DFT results

Compound, Case, Functional, Remark, Minimum bond distance r_min(Co–O) [angstrom], Longest Co-O bond distance [angstrom], d(Co–C) [angstrom], Shortest Co–O bond length to the surface [angstrom], Maximum bond length r_max(Co–O_surf) [angstrom], Height z (z = 0 at the top heavy atom of the adsorbate-free surface) [angstrom]
OH-terminated α-cristobalite SiO2(101) bearing 4.9 single Si–OH groups per square nanometer, "Co atom (in CHCoO2; bonded to 2 O and C, and to 2 O of the surface) of the adsorbed product of the step O-Co(C5H5)* + HCOOH → O-Co(O2CH)* + CpH (earlier: CoCp2 binds at O-H and loses Cp as CpH), 0.61 nm⁻² coverage", r²SCAN+rVV10, the product may have lower forms, 2.05, 2.06, 2.37, 1.83, 2.06, 0.7